Calculated properties

Calculations on Pb3S2Se [P4/mmm, #123] with r2SCAN yield a hole effective mass m_h* harmonically averaged over directions of 0.137 m0. Calculations on Li3TaS4 [P-43m] with LDA yield a hole effective mass m_h* harmonically averaged over directions of 1.826 m0. Calculations on AgZnScSe3 [Cm, #8] with r2SCAN+D3(BJ) (remark: doubtful) yield a hole effective mass m_h* harmonically averaged over directions of 0.689 m0. Calculations on Ag2ZnSiSTe3 [Cm, #8] with TM yield a hole effective mass m_h* harmonically averaged over directions of 0.510 m0. Calculations on GaBrI2 [Cm] with r2SCAN+D3(BJ) yield a hole effective mass m_h* harmonically averaged over directions of 1.001 m0. With r2SCAN, we obtain for CaAg2SiSTe3 [Cm] a hole effective mass m_h* harmonically averaged over directions of 0.503 m0. Calculations on AgAuBr2Cl2 [P-1, #2] with r2SCAN+D3(BJ) yield a hole effective mass m_h* harmonically averaged over directions of 1.180 m0, a highest zone-center phonon frequency of the computed cell of 336.7 cm-1 and a mixing energy relative to AgAuCl4 and AgAuBr4 in the C2/c structure of 2.582 meV/atom. With rev-vdW-DF2, we obtain for K2AgIrH6 [P-3m1, #164] (remark: doubtful) a hole effective mass m_h* harmonically averaged over directions of 8.908 m0.